DFT results

Q: What does r²SCAN give for MgFeCu2 [Cm]?
A: The theoretical density is 6.29 g/cm^3, the formation energy ΔE$_{cp}$ relative to the most competing phases is 48 meV atom⁻¹, the atomisation energy per atom is 3.59 eV/atom and the electronic DOS g(E$_F$) is 0.44 per eV per atom.

Q: What does r²SCAN+DMFT at 600 K with a fixed double counting, paramagnetic give for CrFeAs2 [Pnnm] (double counting: fixed, bands: r2scan, kelvin: 600)?
A: The PM-state E$_{gap}$ (DMFT) is 0.0 eV, the largest dynamically screened local magnetic moment along a single axis in the paramagnetic phase (DMFT) is 2.76 μ_B and the maximum instantaneous local moment along a single axis (DMFT) is 3.13 μ_B.

Task: estimate the r²SCAN+U result for BaNi2Cl6 [P21/c].
Answer: net spin moment 0.00 μB/atom

Task: estimate the r²SCAN result for Pt$_4$ThZr$_3$ [Cm].
Answer: shear modulus μ 49 GPa and Young's modulus E 133 GPa

Task: estimate the r²SCAN result for CrFe$_2$GaO$_6$ [Cm].
Answer: net spin moment 0.30 μB/atom

Q: What does r²SCAN give for Au$_5$MnPd$_3$ [Imm2] (remark: the magnetic order is undecided)?
A: The net spin moment is 0.52 μB/atom.

Q: What does r²SCAN+rVV10 give for GaO$_6$SbTi [P$\bar{3}$1m]?
A: The V/N is 10.3 Å^3/atom.

Task: estimate the r²SCAN result for MoN$_6$Zr$_3$ [Pna2$_1$].
Answer: ΔH$_f$ -1.29 eV/atom